Computed values

YCu2Al (R-3m) was studied in r2SCAN, where its width of hyperbolic range equals 0.00 eV and its mean interband ε2 from 800 to 2500 nm equals 37.
Within r2SCAN, Sr4Cu3Ag (Pmm2) is found to have a width of hyperbolic range of 0.00 eV and a mean interband ε2 from 800 to 2500 nm of 25.
Y8ZnTe4Se3 (R-3m) was studied in r2SCAN+rVV10, where its width of hyperbolic range equals 0.00 eV and its mean interband ε2 from 800 to 2500 nm equals 20.
Ag2CuSnSe3S (Cm) was studied in r2SCAN+rVV10, where its width of hyperbolic range equals 0.07 eV and its mean interband ε2 from 800 to 2500 nm equals 6.2.
V4GeC2 (R-3m) was studied in r2SCAN, where its width of hyperbolic range equals 0.00 eV and its mean interband ε2 from 800 to 2500 nm equals 39.
YScPdCu (Amm2) was studied in r2SCAN, where its width of hyperbolic range equals 0.00 eV and its mean interband ε2 from 800 to 2500 nm equals 42.
Sc$_{2}$PdZn$_{16}$ (R3m) was studied in r2SCAN, where its width of hyperbolic range equals 0.00 eV and its mean interband ε2 from 800 to 2500 nm equals 50.
Within r2SCAN, Au$_{2}$ZrGa (I4/mmm) is found to have a width of hyperbolic range of 0.00 eV and a mean interband ε2 from 800 to 2500 nm of 35.
Within r2SCAN, ZrTiFe (Imma) is found to have a width of hyperbolic range of 0.00 eV and a mean interband ε2 from 800 to 2500 nm of 46.
ScNiGa$_{2}$ (Cmcm) was studied in r2SCAN, where its width of hyperbolic range equals 0.00 eV and its mean interband ε2 from 800 to 2500 nm equals 26.
Ru$_{3}$Zn (P$\bar{6}$m2) was studied in r2SCAN, where its width of hyperbolic range equals 0.15 eV and its mean interband ε2 from 800 to 2500 nm equals 61.
Sr$_{2}$Pd$_{4}$GaSb$_{3}$ (P$\bar{4}$m2) was studied in r2SCAN, where its width of hyperbolic range equals 0.00 eV and its mean interband ε2 from 800 to 2500 nm equals 26.
LaMn$_{2}$Al$_{2}$C (P4/mmm) was studied in r2SCAN, where its width of hyperbolic range equals 0.00 eV and its mean interband ε2 from 800 to 2500 nm equals 31.
Within r2SCAN, Sr2MgNi2 (Immm) is found to have a width of hyperbolic range of 0.00 eV and a mean interband ε2 from 800 to 2500 nm of 27.
Within r2SCAN, SrAg$_{3}$Ga$_{9}$ (C2/m) is found to have a width of hyperbolic range of 0.00 eV and a mean interband ε2 from 800 to 2500 nm of 80.
Within r2SCAN, Co$_{2}$Cu (P$\bar{3}$m1) is found to have a width of hyperbolic range of 0.00 eV and a mean interband ε2 from 800 to 2500 nm of 30.